{"compound": "rubidium gold selenide (RbAu₃Se₂)", "space_group": "#164", "method": "r2SCAN+rVV10", "ρ_calc [g cm⁻³]": 8.29, "ΔE vs. competing phases [meV atom⁻¹]": 24, "atomization energy per atom [eV per atom]": 3.38}
{"compound": "KCd4P3", "space_group": "R-3m", "method": "r2SCAN meta-GGA", "ρ_calc [g cm⁻³]": 4.92, "atomization energy per atom [eV per atom]": 2.22}
{"compound": "Ca2Fe3O8", "space_group": "C2/m", "method": "r2SCAN meta-GGA", "ρ_calc [g cm⁻³]": 4.07, "ΔE vs. competing phases [meV atom⁻¹]": 50, "atomization energy per atom [eV per atom]": 5.17}
{"compound": "protactinium uranium oxide (PaUO₅)", "space_group": "#46", "method": "r2SCAN+rVV10", "ρ_calc [g cm⁻³]": 10.79, "atomization energy per atom [eV per atom]": 7.53}
{"compound": "Cu₂CdSiS₄", "space_group": "#121", "method": "r2SCAN+rVV10", "ρ_calc [g cm⁻³]": 4.36, "ΔE vs. competing phases [meV atom⁻¹]": -15, "atomization energy per atom [eV per atom]": 3.98, "experiment": "Cu2CdSiS4 (orthorhombic, Pmn21): density 4.27 g/cm³ (X-ray density)"}
{"compound": "O1-CoO₂", "method": "r2SCAN+rVV10", "ρ_calc [g cm⁻³]": 5.22, "atomization energy per atom [eV per atom]": 4.61}
{"compound": "LiCu3Fe4O12", "space_group": "Im-3", "method": "r2SCAN meta-GGA", "ρ_calc [g cm⁻³]": 5.56, "atomization energy per atom [eV per atom]": 4.54, "N(E_F) [per eV per atom]": 0.19}
{"compound": "lanthanum iridium silicide (La₃Ir₄Si₄)", "space_group": "#71", "method": "DFT (PBE)", "ρ_calc [g cm⁻³]": 9.92, "ΔE vs. competing phases [meV atom⁻¹]": 15, "atomization energy per atom [eV per atom]": 6.47, "N(E_F) [per eV per atom]": 0.53}
{"compound": "potassium vanadium fluoride (KVF₃)", "space_group": "#194", "method": "r2SCAN meta-GGA", "ρ_calc [g cm⁻³]": 3.24, "ΔE vs. competing phases [meV atom⁻¹]": 100, "atomization energy per atom [eV per atom]": 4.63}
{"compound": "lanthanum osmium oxide (La₃Os₂O₁₀)", "space_group": "#12", "method": "r2SCAN meta-GGA", "ρ_calc [g cm⁻³]": 8.04, "ΔE vs. competing phases [meV atom⁻¹]": -32, "atomization energy per atom [eV per atom]": 6.30, "N(E_F) [per eV per atom]": 0.24}
{"compound": "ordered Hf₀.₅Ti₀.₅F₄", "space_group": "#15", "method": "r2SCAN+rVV10", "ρ_calc [g cm⁻³]": 5.14, "ΔE vs. competing phases [meV atom⁻¹]": 55, "atomization energy per atom [eV per atom]": 5.70}
{"compound": "ScSiTe₃", "space_group": "#148", "method": "r2SCAN+rVV10", "ρ_calc [g cm⁻³]": 4.96, "ΔE vs. competing phases [meV atom⁻¹]": -47, "atomization energy per atom [eV per atom]": 4.11}
{"compound": "rubidium potassium palladium sulfide (RbKPdS₆)", "space_group": "#12", "method": "r2SCAN+rVV10", "ρ_calc [g cm⁻³]": 3.20, "atomization energy per atom [eV per atom]": 3.37}
{"compound": "Y-Co-Al compound YCo₂Al₅", "space_group": "#71", "method": "r2SCAN meta-GGA", "ρ_calc [g cm⁻³]": 4.41, "atomization energy per atom [eV per atom]": 4.38, "N(E_F) [per eV per atom]": 0.541}
{"compound": "sodium niobium sulfide (NaNbS₂)", "space_group": "#194", "method": "r2SCAN meta-GGA", "ρ_calc [g cm⁻³]": 4.18, "ΔE vs. competing phases [meV atom⁻¹]": -70, "atomization energy per atom [eV per atom]": 4.79}
{"compound": "Y2MgS4", "space_group": "Cmc21", "method": "r2SCAN meta-GGA", "ρ_calc [g cm⁻³]": 3.63, "ΔE vs. competing phases [meV atom⁻¹]": 24, "atomization energy per atom [eV per atom]": 5.28, "experiment": "density 3.63 g/cm³ (MnY2S4 type, X-ray)"}
{"compound": "LaOBr", "space_group": "#129", "method": "r2SCAN meta-GGA", "ρ_calc [g cm⁻³]": 5.95, "ΔE vs. competing phases [meV atom⁻¹]": -161, "atomization energy per atom [eV per atom]": 6.00, "experiment": "density 6.11 g/cm³ (PbFCl type, X-ray density from lattice constants, X-ray diffraction)"}
{"compound": "double perovskite Ba₂ScOsO₆", "method": "r2SCAN meta-GGA", "ρ_calc [g cm⁻³]": 7.41, "ΔE vs. competing phases [meV atom⁻¹]": -124, "atomization energy per atom [eV per atom]": 6.12}
{"compound": "strontium chromium oxide (Sr₄Cr₅O₉)", "space_group": "#65", "method": "r2SCAN meta-GGA", "ρ_calc [g cm⁻³]": 5.14, "atomization energy per atom [eV per atom]": 5.24}
{"compound": "LiAg₃SeS", "space_group": "#187", "method": "r2SCAN meta-GGA", "ρ_calc [g cm⁻³]": 5.52, "atomization energy per atom [eV per atom]": 3.00, "N(E_F) [per eV per atom]": 0.32}
{"compound": "WB5", "space_group": "P-6m2", "method": "r2SCAN meta-GGA", "ρ_calc [g cm⁻³]": 8.02, "atomization energy per atom [eV per atom]": 6.66, "N(E_F) [per eV per atom]": 0.166}
{"compound": "sodium thallium sulfide (NaTl₃S₄)", "space_group": "#97", "method": "r2SCAN meta-GGA", "ρ_calc [g cm⁻³]": 6.30, "ΔE vs. competing phases [meV atom⁻¹]": 38, "atomization energy per atom [eV per atom]": 2.87}
{"compound": "YCl3", "space_group": "C2/m", "method": "r2SCAN+rVV10", "ρ_calc [g cm⁻³]": 2.71, "ΔE vs. competing phases [meV atom⁻¹]": 20, "atomization energy per atom [eV per atom]": 4.75, "experiment": "density 2.67 g/cm³, cohesive energy 4.64 eV per atom (heats of formation)"}
{"compound": "BiCoF6", "space_group": "P-1", "method": "r2SCAN+U", "ρ_calc [g cm⁻³]": 5.38, "ΔE vs. competing phases [meV atom⁻¹]": 46}